DFT results

Task: estimate the r2SCANh result for CuLaSrH₆ (Cm, monoclinic).
Answer: theoretical E_gap 0.85 eV